At the r2SCAN+rVV10 level, amorphous silicon yttrium oxynitride (Y/(Si+Y) = 0.09, N/(N+O) = 0.17) (remark: a learned potential made the glass) shows a density of 2.64 g/cm^3.